Task: estimate the TASK result for NaHCl2 (space group Pnnm).
Answer: orientationally averaged effective hole mass (harmonic average) 2.010 mₑ

Q: What does DFT-r2SCAN give for the scandium silver indium sulfide ScAg2InS4 (space group P2/m, No. 10) (on the lattice of ScAg2BiS4)?
A: The strong-absorption onset (α = 10 μm⁻¹) is 2.009 eV, the reflectivity R(λ = 589 nm) is 30.98 %, the real part of the complex refractive index at 589 nm is 3.422, the optical extinction coefficient at a wavelength of 589 nm is 0.527, the real part of the complex refractive index at 193 nm is 1.626 and the optical extinction coefficient at a wavelength of 193 nm is 1.665.